compound  symmetry  case  functional  formation energy [eV per atom]
TaBr2F2  Pc  -  r²SCAN+rVV10  -2.01
Mg(OH)2·H2O  Cc  -  r2SCAN  -1.53
LiMn2Zn2P3  P3m1  -  r²SCAN+rVV10  -0.48
TiTaH  P2  -  r2SCAN  -0.18
La3LuS6  P21/c  treated as non-magnetic  r2SCAN  -2.42
BaNiRuSb2  P4/nmm  -  r2SCAN  -0.55
K8Cu3O8  P-1  -  r2SCAN  -1.18
ZnMnCrO4  C2/c  -  r²SCAN+U  -2.10
CoB2O3F2  R32  -  r²SCAN+U+rVV10  -2.36
NdTe2Se  Cmcm  -  optB86b-vdW  -1.18
Yb2GaTaO6  P21/c  -  PBE  -2.69
CeY2ScO6  P-1  -  r²SCAN+U  -3.90
SrAg5  P6/mmm  -  PBE  -0.20
Th7Te12  P-6  -  r²SCAN+rVV10  -1.46
Mn5FeIr4  I41md  -  r2SCAN  -0.37
LiNiFe2F7  P-1  -  r²SCAN+U  -2.56